First-principles data

According to r2SCAN+rVV10, a free-standing (0001) film of 8 cation layers cut from α (corundum, R-3c) Al2O3 (indexed on a 4.8 × 4.8 × 13.0 Å cell, with 1 × (3 O replaced by 2 N) on each face per 20 Å² cell) (remark: not checked against measurements; it may have no barrier to the lower form; only metastable) has a polar displacement of the cations relative to the anions in the film's middle (in-plane magnitude) of 0.021 Å and a polar displacement of the cations relative to the anions in the film's middle (out-of-plane magnitude) of 0.025 Å.